DFT results

exchange between COF₂ and H₃Si–OCH₃ by CCSD(T) at the basis limit → reaction energy -1.007 eV
HF reaction at H₂Si in the hydrogen-capped cyclic Si₄O₄ cluster by ωB97M-V (PySCF, basis: jun-cc-pV(Q+d)Z) → reaction energy -0.403 eV
SiF2 leaving F2(H3SiO)Si-SiF3 by MP2 (Psi4, basis: cc-pwCVTZ) → reaction energy 1.225 eV
exchange between COF₂ and H₃Si–OH by MP2 (PySCF) → reaction energy -0.793 eV